CaSc2O4 (Cmcm), at 600 K
functional: r2SCAN meta-GGA
median mean free path of heat-carrying phonons: 8.5 nm
median group velocity v_g of the heat carriers: 4.2 km/s
median phonon lifetime (heat-carrying modes): 1.9 ps